Relaxed structures from a DFT study of Cu at the coincidence interface of Ir(111) with bcc Ta(110)

They can include metastable forms and reference structures, such as a clean host or a free molecule. Learned potentials proposed many of the starting structures, and made any amorphous part.

A slab (CuIr71Ta40), relaxed in r2SCAN with the first 22 atoms held:
112
Lattice="-4.078 7.0634 0 -6.7967 -7.0634 0 0 0 33.3" pbc="T T F"
Ta -5.884 -4.932 13.444
Ta -3.513 -3.5 13.44
Ta -6.576 -2.019 13.402
Ta -9.434 -0.747 13.437
Ta -3.997 -0.747 13.437
Ta -7.019 0.836 13.43
Ta -1.581 0.836 13.43
Ta -4.524 2.131 13.444
Ta -2.153 3.563 13.44
Ta -5.216 5.044 13.402
Ir -7.077 -4.745 15.714
Ir -8.327 -2.372 15.716
Ir -5.56 -2.445 15.664
Ir -2.89 -2.372 15.716
Ir -2.92 2.25 15.705
Ir -8.357 2.25 15.705
Ir -5.717 2.318 15.714
Ir -4.201 4.618 15.664
Ir -7.022 -0.145 15.756
Ir -1.585 -0.145 15.756
Ir -9.772 0.006 15.806
Ir -4.335 0.006 15.806
Ta -7.439 -4.192 6.504
Ta -4.983 -2.78 6.501
Ta -7.979 -1.367 6.506
Ta -2.541 -1.367 6.506
Ta -5.534 0.045 6.504
Ta -0.097 0.045 6.504
Ta -8.525 1.454 6.509
Ta -3.088 1.455 6.51
Ta -6.08 2.871 6.504
Ta -3.624 4.283 6.502
Ta -3.495 -3.488 8.744
Ta -2.136 3.575 8.745
Ta -5.939 -4.899 8.756
Ta -6.486 -2.077 8.752
Ta -9.478 -0.661 8.752
Ta -4.04 -0.66 8.753
Ta -7.024 0.751 8.755
Ta -1.586 0.751 8.755
Ta -4.58 2.164 8.755
Ta -5.127 4.987 8.752
Ta -7.417 -4.2 11.082
Ta -5.003 -2.776 11.066
Ta -7.987 -1.365 11.079
Ta -2.55 -1.365 11.079
Ta -5.527 0.041 11.102
Ta -0.089 0.04 11.103
Ta -8.524 1.461 11.087
Ta -3.087 1.461 11.087
Ta -6.058 2.863 11.082
Ta -3.644 4.287 11.066
Ir -5.674 -5.525 18.009
Ir -7 -3.19 17.965
Ir -4.267 -3.22 17.99
Ir -5.646 -0.861 17.997
Ir -8.398 -0.828 18.009
Ir -2.961 -0.828 18.014
Ir -7.02 1.487 17.993
Ir -4.314 1.537 18.017
Ir -1.585 1.488 17.993
Ir -2.909 3.843 17.989
Ir -5.64 3.872 17.966
Ir -4.288 6.202 17.994
Ir -7.014 -6.341 20.2
Ir -8.362 -3.981 20.199
Ir -5.649 -3.973 20.203
Ir -9.733 -1.637 20.209
Ir -7.015 -1.632 20.204
Ir -4.295 -1.637 20.205
Ir -1.577 -1.631 20.206
Ir -8.381 0.728 20.202
Ir -5.662 0.719 20.212
Ir -2.936 0.73 20.224
Ir -7.002 3.081 20.203
Ir -4.29 3.09 20.204
Ir -7.013 -4.768 22.422
Ir -8.371 -2.416 22.434
Ir -5.652 -2.415 22.429
Ir -2.932 -2.414 22.435
Ir -9.73 -0.058 22.431
Ir -7.009 -0.056 22.427
Ir -4.294 -0.063 22.44
Ir -1.574 -0.057 22.431
Ir -8.369 2.293 22.429
Ir -5.654 2.298 22.428
Ir -2.929 2.295 22.43
Ir -4.291 4.648 22.43
Ir -5.653 -5.565 24.642
Ir -7.021 -3.192 24.643
Ir -4.292 -3.2 24.635
Ir -8.385 -0.852 24.639
Ir -5.66 -0.845 24.635
Ir -2.929 -0.839 24.636
Ir -7.009 1.508 24.629
Ir -4.285 1.51 24.635
Ir -1.578 1.507 24.629
Ir -5.636 3.873 24.644
Ir -2.934 3.885 24.649
Ir -4.279 6.208 24.647
Ir -7.019 -6.303 26.801
Ir -8.356 -4.008 26.803
Ir -5.662 -3.984 26.815
Ir -6.989 -1.624 26.798
Ir -4.295 -1.627 26.805
Ir -1.603 -1.646 26.8
Ir -8.366 0.732 26.796
Ir -5.656 0.741 26.804
Ir -2.917 0.727 26.806
Ir -7.012 3.06 26.81
Ir -4.304 3.08 26.802
Cu -9.73 -1.628 26.899

A slab (CuIr71Ta40), relaxed in r2SCAN with the first 22 atoms held:
112
Lattice="-4.078 7.0634 0 -6.7967 -7.0634 0 0 0 33.3" pbc="T T F"
Ta -5.884 -4.932 13.444
Ta -3.513 -3.5 13.44
Ta -6.576 -2.019 13.402
Ta -9.434 -0.747 13.437
Ta -3.997 -0.747 13.437
Ta -7.019 0.836 13.43
Ta -1.581 0.836 13.43
Ta -4.524 2.131 13.444
Ta -2.153 3.563 13.44
Ta -5.216 5.044 13.402
Ir -7.077 -4.745 15.714
Ir -8.327 -2.372 15.716
Ir -5.56 -2.445 15.664
Ir -2.89 -2.372 15.716
Ir -2.92 2.25 15.705
Ir -8.357 2.25 15.705
Ir -5.717 2.318 15.714
Ir -4.201 4.618 15.664
Ir -7.022 -0.145 15.756
Ir -1.585 -0.145 15.756
Ir -9.772 0.006 15.806
Ir -4.335 0.006 15.806
Ta -7.439 -4.191 6.504
Ta -4.983 -2.779 6.502
Ta -7.979 -1.366 6.505
Ta -2.541 -1.366 6.505
Ta -5.534 0.046 6.504
Ta -0.097 0.046 6.504
Ta -8.525 1.456 6.509
Ta -3.088 1.456 6.51
Ta -6.08 2.873 6.504
Ta -3.624 4.285 6.501
Ta -3.495 -3.487 8.745
Ta -2.136 3.576 8.744
Ta -5.939 -4.899 8.756
Ta -6.487 -2.075 8.753
Ta -9.478 -0.66 8.752
Ta -4.04 -0.66 8.752
Ta -7.023 0.752 8.756
Ta -1.586 0.752 8.755
Ta -4.579 2.165 8.756
Ta -5.127 4.988 8.752
Ta -7.416 -4.199 11.082
Ta -5.004 -2.775 11.066
Ta -7.988 -1.364 11.079
Ta -2.55 -1.364 11.079
Ta -5.527 0.041 11.103
Ta -0.089 0.041 11.103
Ta -8.524 1.462 11.088
Ta -3.087 1.462 11.087
Ta -6.057 2.864 11.082
Ta -3.644 4.288 11.066
Ir -5.675 -5.525 18.009
Ir -7.009 -3.195 17.976
Ir -4.265 -3.215 18.008
Ir -5.649 -0.864 17.991
Ir -8.4 -0.826 18.007
Ir -2.96 -0.827 18.007
Ir -7.022 1.487 17.99
Ir -4.316 1.539 18.012
Ir -1.583 1.488 17.99
Ir -2.911 3.844 17.988
Ir -5.64 3.874 17.964
Ir -4.289 6.203 17.993
Ir -7.018 -6.34 20.203
Ir -8.364 -3.982 20.205
Ir -5.651 -3.973 20.201
Ir -9.735 -1.635 20.204
Ir -7.015 -1.626 20.205
Ir -4.297 -1.631 20.207
Ir -1.578 -1.628 20.207
Ir -8.379 0.728 20.204
Ir -5.656 0.725 20.203
Ir -2.945 0.731 20.207
Ir -7.001 3.077 20.205
Ir -4.292 3.088 20.208
Ir -7.012 -4.765 22.424
Ir -8.371 -2.411 22.431
Ir -5.651 -2.414 22.43
Ir -2.935 -2.412 22.433
Ir -9.732 -0.06 22.427
Ir -7.001 -0.051 22.434
Ir -4.292 -0.064 22.427
Ir -1.585 -0.052 22.437
Ir -8.371 2.298 22.427
Ir -5.66 2.301 22.424
Ir -2.925 2.301 22.422
Ir -4.295 4.639 22.439
Ir -5.654 -5.554 24.632
Ir -7.01 -3.19 24.628
Ir -4.297 -3.2 24.623
Ir -8.373 -0.845 24.64
Ir -5.648 -0.836 24.638
Ir -2.938 -0.839 24.641
Ir -7.022 1.502 24.637
Cu -4.296 1.512 24.58
Ir -1.565 1.525 24.639
Ir -5.653 3.859 24.64
Ir -2.935 3.855 24.639
Ir -4.296 6.221 24.642
Ir -7.015 -6.336 26.806
Ir -8.386 -3.984 26.798
Ir -5.657 -3.978 26.802
Ir -9.732 -1.624 26.804
Ir -7.01 -1.632 26.804
Ir -4.296 -1.614 26.79
Ir -1.585 -1.633 26.798
Ir -8.373 0.734 26.808
Ir -5.641 0.738 26.773
Ir -2.951 0.744 26.766
Ir -7.007 3.074 26.792
Ir -4.298 3.059 26.772

A slab (CuIr72Ta40), relaxed in r2SCAN with the first 22 atoms held:
113
Lattice="-4.078 7.0634 0 -6.7967 -7.0634 0 0 0 33.3" pbc="T T F"
Ta -5.884 -4.932 13.444
Ta -3.513 -3.5 13.44
Ta -6.576 -2.019 13.402
Ta -9.434 -0.747 13.437
Ta -3.997 -0.747 13.437
Ta -7.019 0.836 13.43
Ta -1.581 0.836 13.43
Ta -4.524 2.131 13.444
Ta -2.153 3.563 13.44
Ta -5.216 5.044 13.402
Ir -7.077 -4.745 15.714
Ir -8.327 -2.372 15.716
Ir -5.56 -2.445 15.664
Ir -2.89 -2.372 15.716
Ir -2.92 2.25 15.705
Ir -8.357 2.25 15.705
Ir -5.717 2.318 15.714
Ir -4.201 4.618 15.664
Ir -7.022 -0.145 15.756
Ir -1.585 -0.145 15.756
Ir -9.772 0.006 15.806
Ir -4.335 0.006 15.806
Cu -5.937 -4.903 4.626
Ta -7.511 -4.151 6.506
Ta -4.999 -2.831 6.459
Ta -7.979 -1.368 6.483
Ta -2.542 -1.367 6.495
Ta -5.525 0.033 6.501
Ta -0.081 0.094 6.462
Ta -8.452 1.412 6.513
Ta -3.098 1.458 6.499
Ta -6.069 2.867 6.494
Ta -3.634 4.294 6.498
Ta -3.496 -3.495 8.736
Ta -9.481 -0.656 8.75
Ta -4.032 -0.665 8.745
Ta -1.586 0.757 8.747
Ta -5.135 4.991 8.745
Ta -5.939 -4.9 8.75
Ta -6.484 -2.082 8.75
Ta -6.999 0.735 8.791
Ta -4.579 2.164 8.764
Ta -2.16 3.591 8.779
Ta -7.414 -4.2 11.085
Ta -5.003 -2.784 11.062
Ta -7.987 -1.364 11.082
Ta -2.55 -1.365 11.076
Ta -5.521 0.034 11.103
Ta -0.089 0.049 11.098
Ta -8.527 1.462 11.091
Ta -3.084 1.465 11.089
Ta -6.06 2.86 11.083
Ta -3.65 4.295 11.066
Ir -5.674 -5.524 18.011
Ir -7 -3.19 17.967
Ir -4.269 -3.219 17.99
Ir -5.647 -0.862 17.995
Ir -8.398 -0.828 18.01
Ir -2.961 -0.828 18.01
Ir -7.021 1.488 17.994
Ir -4.315 1.54 18.011
Ir -1.583 1.488 17.994
Ir -2.909 3.844 17.991
Ir -5.64 3.873 17.967
Ir -4.288 6.202 17.995
Ir -7.017 -6.34 20.205
Ir -8.362 -3.983 20.203
Ir -5.649 -3.972 20.206
Ir -9.732 -1.636 20.206
Ir -7.015 -1.63 20.208
Ir -4.295 -1.636 20.206
Ir -1.578 -1.63 20.208
Ir -8.379 0.728 20.206
Ir -5.657 0.724 20.205
Ir -2.941 0.729 20.206
Ir -7.003 3.081 20.204
Ir -4.29 3.091 20.206
Ir -7.013 -4.766 22.427
Ir -8.371 -2.413 22.435
Ir -5.651 -2.414 22.432
Ir -2.934 -2.413 22.435
Ir -9.729 -0.058 22.431
Ir -7.011 -0.057 22.432
Ir -4.292 -0.058 22.431
Ir -1.574 -0.057 22.432
Ir -8.369 2.296 22.431
Ir -5.653 2.297 22.427
Ir -2.932 2.296 22.431
Ir -4.292 4.649 22.432
Ir -5.652 -5.551 24.639
Ir -7.01 -3.198 24.64
Ir -4.291 -3.198 24.642
Ir -8.372 -0.843 24.64
Ir -5.652 -0.843 24.641
Ir -2.934 -0.843 24.64
Ir -7.011 1.511 24.638
Ir -4.293 1.512 24.639
Ir -1.573 1.511 24.638
Ir -5.651 3.866 24.64
Ir -2.932 3.866 24.642
Ir -4.292 6.22 24.641
Ir -7.013 -6.334 26.81
Ir -8.372 -3.982 26.811
Ir -5.653 -3.981 26.811
Ir -9.732 -1.626 26.811
Ir -7.013 -1.627 26.811
Ir -4.295 -1.626 26.811
Ir -1.576 -1.627 26.811
Ir -8.37 0.727 26.81
Ir -5.653 0.73 26.811
Ir -2.932 0.727 26.81
Ir -7.012 3.081 26.811
Ir -4.294 3.082 26.811

A slab (CuIr72Ta40), relaxed in r2SCAN with the first 22 atoms held:
113
Lattice="-4.078 7.0634 0 -6.7967 -7.0634 0 0 0 33.3" pbc="T T F"
Ta -5.884 -4.932 13.444
Ta -3.513 -3.5 13.44
Ta -6.576 -2.019 13.402
Ta -9.434 -0.747 13.437
Ta -3.997 -0.747 13.437
Ta -7.019 0.836 13.43
Ta -1.581 0.836 13.43
Ta -4.524 2.131 13.444
Ta -2.153 3.563 13.44
Ta -5.216 5.044 13.402
Ir -7.077 -4.745 15.714
Ir -8.327 -2.372 15.716
Ir -5.56 -2.445 15.664
Ir -2.89 -2.372 15.716
Ir -2.92 2.25 15.705
Ir -8.357 2.25 15.705
Ir -5.717 2.318 15.714
Ir -4.201 4.618 15.664
Ir -7.022 -0.145 15.756
Ir -1.585 -0.145 15.756
Ir -9.772 0.006 15.806
Ir -4.335 0.006 15.806
Ta -7.439 -4.192 6.504
Ta -4.983 -2.78 6.502
Ta -7.978 -1.367 6.505
Ta -2.541 -1.367 6.506
Ta -5.534 0.045 6.504
Ta -0.096 0.045 6.504
Ta -8.525 1.455 6.51
Ta -3.088 1.455 6.509
Ta -6.08 2.872 6.504
Ta -3.623 4.283 6.501
Ta -3.495 -3.488 8.745
Ta -2.136 3.576 8.745
Ta -5.938 -4.899 8.756
Ta -6.487 -2.076 8.753
Ta -9.477 -0.66 8.752
Ta -4.04 -0.661 8.752
Ta -7.023 0.751 8.756
Ta -1.586 0.751 8.756
Ta -4.579 2.164 8.756
Ta -5.127 4.987 8.752
Ta -7.417 -4.2 11.081
Ta -5.003 -2.776 11.066
Ta -7.988 -1.364 11.079
Ta -2.55 -1.364 11.079
Ta -5.527 0.041 11.103
Ta -0.089 0.041 11.102
Ta -8.524 1.462 11.087
Ta -3.087 1.462 11.088
Ta -6.057 2.864 11.082
Ta -3.644 4.287 11.066
Ir -5.675 -5.524 18.012
Ir -7 -3.19 17.968
Ir -4.269 -3.219 17.99
Ir -5.647 -0.861 17.995
Ir -8.398 -0.827 18.01
Ir -2.961 -0.828 18.01
Ir -7.021 1.488 17.993
Ir -4.316 1.54 18.011
Ir -1.583 1.488 17.996
Ir -2.91 3.845 17.992
Ir -5.64 3.873 17.967
Ir -4.288 6.202 17.995
Ir -7.017 -6.337 20.203
Ir -8.362 -3.982 20.202
Ir -5.648 -3.97 20.205
Ir -9.731 -1.639 20.205
Ir -7.014 -1.63 20.208
Ir -4.296 -1.636 20.207
Ir -1.58 -1.631 20.208
Ir -8.376 0.73 20.209
Ir -5.657 0.724 20.205
Ir -2.944 0.728 20.207
Ir -7.003 3.081 20.204
Ir -4.29 3.09 20.206
Ir -7.012 -4.769 22.427
Ir -8.373 -2.411 22.435
Ir -5.651 -2.414 22.434
Ir -2.932 -2.411 22.434
Ir -9.735 -0.062 22.418
Ir -7.014 -0.057 22.432
Ir -4.289 -0.057 22.43
Ir -1.568 -0.054 22.427
Ir -8.37 2.293 22.431
Ir -5.654 2.297 22.428
Ir -2.931 2.296 22.431
Ir -4.291 4.65 22.434
Ir -5.651 -5.546 24.642
Ir -7.005 -3.194 24.645
Ir -4.296 -3.195 24.645
Ir -8.366 -0.846 24.644
Ir -5.652 -0.848 24.643
Ir -2.941 -0.848 24.644
Ir -7.009 1.512 24.642
Ir -4.296 1.51 24.639
Ir -1.574 1.513 24.638
Ir -5.656 3.864 24.64
Ir -2.928 3.864 24.641
Ir -4.292 6.22 24.639
Ir -7.017 -6.337 26.806
Ir -8.381 -3.987 26.815
Ir -5.652 -4.029 26.832
Ir -9.738 -1.629 26.808
Ir -7.048 -1.602 26.833
Ir -4.261 -1.603 26.833
Ir -1.57 -1.627 26.807
Ir -8.373 0.726 26.806
Ir -5.65 0.737 26.814
Ir -2.93 0.73 26.808
Ir -7.006 3.079 26.817
Ir -4.293 3.085 26.81
Cu -5.657 -2.418 28.733

A slab (CuIr72Ta40), relaxed in r2SCAN with the first 22 atoms held:
113
Lattice="-4.078 7.0634 0 -6.7967 -7.0634 0 0 0 33.3" pbc="T T F"
Ta -5.884 -4.932 13.444
Ta -3.513 -3.5 13.44
Ta -6.576 -2.019 13.402
Ta -9.434 -0.747 13.437
Ta -3.997 -0.747 13.437
Ta -7.019 0.836 13.43
Ta -1.581 0.836 13.43
Ta -4.524 2.131 13.444
Ta -2.153 3.563 13.44
Ta -5.216 5.044 13.402
Ir -7.077 -4.745 15.714
Ir -8.327 -2.372 15.716
Ir -5.56 -2.445 15.664
Ir -2.89 -2.372 15.716
Ir -2.92 2.25 15.705
Ir -8.357 2.25 15.705
Ir -5.717 2.318 15.714
Ir -4.201 4.618 15.664
Ir -7.022 -0.145 15.756
Ir -1.585 -0.145 15.756
Ir -9.772 0.006 15.806
Ir -4.335 0.006 15.806
Ta -7.439 -4.192 6.504
Ta -4.983 -2.78 6.502
Ta -7.978 -1.366 6.505
Ta -2.541 -1.367 6.506
Ta -5.534 0.045 6.504
Ta -0.096 0.045 6.504
Ta -8.525 1.455 6.51
Ta -3.087 1.455 6.509
Ta -6.08 2.871 6.504
Ta -3.623 4.283 6.501
Ta -3.495 -3.488 8.745
Ta -2.136 3.576 8.745
Ta -5.938 -4.899 8.756
Ta -6.487 -2.076 8.753
Ta -9.477 -0.66 8.752
Ta -4.04 -0.661 8.752
Ta -7.023 0.751 8.756
Ta -1.586 0.751 8.756
Ta -4.579 2.164 8.756
Ta -5.126 4.987 8.753
Ta -7.417 -4.2 11.081
Ta -5.003 -2.776 11.066
Ta -7.987 -1.364 11.079
Ta -2.55 -1.364 11.079
Ta -5.527 0.041 11.103
Ta -0.089 0.041 11.103
Ta -8.524 1.462 11.088
Ta -3.086 1.462 11.088
Ta -6.057 2.864 11.082
Ta -3.644 4.287 11.066
Ir -5.674 -5.525 18.011
Ir -6.999 -3.19 17.966
Ir -4.269 -3.219 17.99
Ir -5.647 -0.86 17.996
Ir -8.398 -0.828 18.009
Ir -2.96 -0.827 18.011
Ir -7.02 1.488 17.995
Ir -4.316 1.539 18.013
Ir -1.584 1.488 17.994
Ir -2.909 3.844 17.99
Ir -5.641 3.872 17.969
Ir -4.288 6.202 17.995
Ir -7.016 -6.341 20.205
Ir -8.361 -3.982 20.204
Ir -5.649 -3.973 20.206
Ir -9.732 -1.636 20.207
Ir -7.015 -1.631 20.207
Ir -4.294 -1.638 20.206
Ir -1.577 -1.63 20.207
Ir -8.381 0.727 20.207
Ir -5.657 0.723 20.206
Ir -2.939 0.727 20.208
Ir -7.003 3.081 20.203
Ir -4.289 3.094 20.207
Ir -7.013 -4.767 22.425
Ir -8.372 -2.415 22.434
Ir -5.649 -2.413 22.432
Ir -2.933 -2.414 22.435
Ir -9.728 -0.058 22.432
Ir -7.007 -0.057 22.428
Ir -4.294 -0.056 22.43
Ir -1.575 -0.057 22.433
Ir -8.364 2.298 22.426
Ir -5.653 2.292 22.428
Ir -2.934 2.293 22.422
Ir -4.292 4.646 22.434
Ir -5.656 -5.556 24.638
Ir -7.01 -3.198 24.634
Ir -4.292 -3.199 24.639
Ir -8.379 -0.846 24.641
Ir -5.652 -0.845 24.641
Ir -2.927 -0.845 24.642
Ir -7.016 1.506 24.642
Ir -4.286 1.514 24.646
Ir -1.569 1.508 24.64
Ir -5.649 3.87 24.641
Ir -2.932 3.869 24.644
Ir -4.292 6.22 24.652
Ir -7.013 -6.283 26.83
Ir -8.372 -3.983 26.81
Ir -5.648 -3.98 26.807
Ir -9.692 -1.655 26.832
Ir -1.614 -1.653 26.831
Ir -7.007 -1.623 26.808
Ir -4.301 -1.626 26.809
Ir -8.363 0.731 26.811
Ir -5.654 0.725 26.81
Ir -2.939 0.728 26.812
Ir -7.014 3.077 26.81
Ir -4.297 3.073 26.811
Cu -4.29 6.231 28.727
